DFT results

GGA-PBEsol predicts that Ca2FeMoO6 (P21/c, No. 14) (+3% biaxial strain in the (010) plane) (remark: doubtful) has a longest center-to-vertex distance in the O coordination polyhedron of 1.972 Å and an ε⊥ (normal to the (010) plane) of -3.010 %.